Task: estimate the LDA result for rock-salt CaSe [Fm-3m] (remark: of the electrons alone, at long wavelengths).
Answer: refr. index 2.45 and birefringence magnitude 0.000
Measurements on CaSe (Fm-3m) find a refractive index of 2.274 (B1, at 589 nm).

Task: estimate the r2SCAN+D3 result for CsCl-type CsBr (remark: of the electrons alone, at long wavelengths).
Answer: refr. index 1.71 and birefringence magnitude 0.000
When it is measured, the refractive index is 1.669 (n infinity, electronic limit, no wavelength).

Q: What does r2SCAN0 give for Ruddlesden-Popper Sr₂TiO₄ (remark: of the electrons alone, at long wavelengths)?
A: The refr. index is 2.00 and the birefringence magnitude is 0.0220.

Q: What does r2SCAN+rVV10 with independent particles and r2SCAN+rVV10's gap, at 589 nm give for B1 KCl (structure relaxed with r2SCAN+rVV10)?
A: The refr. index is 1.60 and the birefringence magnitude is 0.000.
Measurements on it find a refractive index of 1.49 (at 1064 nm).

Q: What does r2SCAN give for cubic diamond (C) (geometry optimized at the r²SCAN-D4 level) (remark: of the electrons alone, at long wavelengths)?
A: The refr. index is 2.40 and the birefringence magnitude is 0.000.
Experiment gives C (Fd-3m) a refractive index of 2.4 (diamond, optical). Experiment gives C (graphite, P63/mmc) a size of the birefringence of 0.5 (single crystal).

Task: estimate the r2SCAN with independent particles and r2SCAN's gap, at 589 nm result for BIBO (BiB₃O₆) (structure from r2SCAN relaxation).
Answer: refr. index 1.90 and birefringence magnitude 0.138
Experimentally, it has a refractive index of 1.919 (single crystal, greatest principal value).

Q: What does r2SCAN with independent particles and G0W0's gap, at 589 nm give for rutile ZnF₂ (structure from r2SCAN relaxation)?
A: The refr. index is 1.47 and the birefringence magnitude is 0.0219.
Experimentally, it has a refractive index of 1.497 (rutile, single crystal).

Q: What does r2SCAN+D3 give for BaEr₂ZnO₅ [No. 62] (remark: of the electrons alone, at long wavelengths)?
A: The refr. index is 2.05 and the birefringence magnitude is 0.0188.